crystal; system; functional; remark; frequency of resonant phonon scattering [THz]
beta-silicon carbide; silicon-site cadmium, net charge -2 e; PBEsol (partly with r2SCAN force constants) + T-matrix; "not checked against measurements; the defect's scattering is probably a little low; a weak resonance can come from the cell's size; from a small supercell, whose images affect the defect strongly"; 3.9